DFT results

SrLa3Mn3CrO12 [R3]
functional: r²SCAN+U shifted to the HSE06 gap
static refractive index n(0): 3.00
electronic dielectric constant: 8.98
index of refraction at 589 nm: 1.93
long-wavelength Δn: 0.206
birefringence at 589 nm: 0.781
direct absorption edge (α = 1 μm⁻¹): 1.17 eV

Y3RhAl3Sn2 [P-62m]
functional: r²SCAN
density of states at the Fermi energy: 0.26 per eV per atom

TiCoPdZn [P4mm, #99]
functional: r²SCAN + spin-orbit coupling
Ti orbital moment for magnetization along the c axis: -0.006 μB
Co orbital moment for magnetization along the c axis: 0.040 μB
Pd orbital moment for magnetization along the c axis: -0.002 μB
μ_orb of Ti (spins ∥ a): -0.006 μB
μ_orb of Co (spins ∥ a): 0.043 μB
μ_orb of Pd (spins ∥ a): 0.002 μB

Fr2PuBr6 [P-3m1]
functional: HSE
calculated band-gap energy: 2.17 eV

C30H40Br2O2S2 [P-1, #2]
functional: r²SCAN+rVV10 shifted to the HSE06 gap
static refractive index n(0): 1.75
electronic dielectric constant: 3.05
index of refraction at 589 nm: 1.78
long-wavelength Δn: 0.192
birefringence at 589 nm: 0.213
Abbe number: 28

SrMgAu2Ga [I-4m2]
functional: r²SCAN
occupation n_5d per Au atom: 9.7
occupied Au 5d band center relative to the Fermi level: -5.04 eV
occupation n_4s per Ga atom: 1.6
occupied Ga 4s band center relative to the Fermi level: -6.20 eV
occupation n_4p per Ga atom: 2.8
occupied Ga 4p band center relative to the Fermi level: -2.94 eV

MnAu8Al2 [P-1, #2]
functional: r²SCAN
N_3d(E_F) of Mn in states/(eV·Mn atom): 0.23
N_5d(E_F) of Au in states/(eV·Au atom): 0.065
N_3p(E_F) of Al in states/(eV·Al atom): 0.33

BaPa2F11 [Ibam]
functional: r²SCAN
N_5d(E_F) of Ba in states/(eV·Ba atom): 0.002
N_6d(E_F) of Pa in states/(eV·Pa atom): 0.016
N_5f(E_F) of Pa in states/(eV·Pa atom): 3.78
N_2p(E_F) of F in states/(eV·F atom): 0.013